Crystal	Symmetry	System	Functional	Remark	Surface formation energy [J m⁻²]
monoclinic In2P3N7(110)	No. 15	-	r2SCAN meta-GGA	perhaps lowered by a distortion	1.0
RhIn2Sn	P42/mnm	(100) surface	r2SCAN+rVV10	-	0.8
Ca3O(CO4)	I4/mcm	(112) surface	r2SCAN meta-GGA	-	0.9
tetragonal Ca9Mo2O9(001)	No. 139	-	r2SCAN meta-GGA	-	4.7
SnGeP4N8	Pc	(011) surface	r2SCAN+rVV10	may be polar	1.4
monoclinic GaVF5(10-2)	No. 15	-	r2SCAN+U	-	0.6
orthorhombic Ba3SnS5(021)	No. 62	-	r2SCAN meta-GGA	-	0.4
Hg2GeTe2Se2	C2	(100) surface	r2SCAN+rVV10	-	0.4
Li2LuBiTe4	P2/m	(001) surface	r2SCAN+rVV10	may be polar	0.8
triclinic Bi3VO7(01-2)	No. 2	-	r2SCAN meta-GGA	-	0.5
tetragonal BeAl2C2(101)	No. 115	-	r2SCAN meta-GGA	may be polar	2.2
cubic Au2HfAl(311)	No. 225	-	r2SCAN meta-GGA	-	1.4
Mg2Al2Si6C7O3	P-3m1	(11-22) surface	r2SCAN+rVV10	-	2.9
orthorhombic Ti2GeSe(001)	No. 51	-	r2SCAN+rVV10	-	1.4
orthorhombic Zr5Pt2In4(101)	No. 62	-	r2SCAN meta-GGA	-	1.7
orthorhombic BaNb2O6(130)	No. 20	-	r2SCAN meta-GGA	-	1.0
orthorhombic WSi2(011)	No. 70	-	r2SCAN meta-GGA	-	1.9
Cu2Se	P43212	(102) surface	r2SCAN meta-GGA	-	0.2
dhcp La(0001)	No. 194	-	r2SCAN meta-GGA	-	0.7
CoAlO3	Pna21	(100) surface, no spin	r2SCAN meta-GGA	-	2.4
monoclinic MgBeSi2N4(110)	No. 7	-	r2SCAN+rVV10	may be polar	2.4
rhombohedral HfV2C2(01-15)	No. 166	-	r2SCAN meta-GGA	-	2.0
monoclinic LaCu2O4(100)	No. 15	-	r2SCAN+U+rVV10	perhaps lowered by a distortion	1.6
rhombohedral RbYS2(10-17)	No. 166	-	r2SCAN+rVV10	-	0.6
monoclinic Fe2Au3B(001)	No. 11	-	r2SCAN meta-GGA	-	0.8
cubic TaNi6Be(110)	No. 225	-	r2SCAN meta-GGA	-	2.6
KNaNb2O6	P4mm	(001) surface	r2SCAN meta-GGA	-	0.7
cubic Ru8PdZn7Sb8(110)	No. 225	-	r2SCAN+rVV10	-	1.7
tetragonal In8Bi(411)	No. 139	-	r2SCAN+rVV10	perhaps lowered by a distortion	0.5
Mg8Zn3GaSe12	Cm	(010) surface	r2SCAN meta-GGA	-	0.5
MgHf3N4	P63/mmc	(10-10) surface	r2SCAN meta-GGA	-	2.0
RbTl3Cr2V2Cl10F2	P1	(110) surface	r2SCAN meta-GGA	-	0.1